First-principles data

TASK run on V_N near the Si3N4/Al0.25Ga0.75N interface on the polar faces of Al0.25Ga0.75N, 2.3 Å into amorphous Si3N4 from interface 2 (N face, (000-1), of Al0.25Ga0.75N), site bonded to 3 Si (remark: one site in one model; a metastable level in HSE06; a nearby site is lower; a lower state of another sort isn't counted; the defect moves or rebonds away from this site; not converged with the cell's size; the same calculation in HSE06 missed its lab check) finished: Fermi level position above the Al0.25Ga0.75N VBM where the stable charge state changes between 0 and -1 = 2.03 eV